Calculations on orthorhombic InGaN<sub>2</sub>(110) [wurtzite (10-10)]/orthorhombic Ag<sub>3</sub>PSe<sub>4</sub>(110) with r2SCAN+rVV10 yield an interfacial work of separation of 0.93 J/m², a shortest nearest-neighbor distance across the interface of 2.15 Å and an interface dipole of -0.27 eV.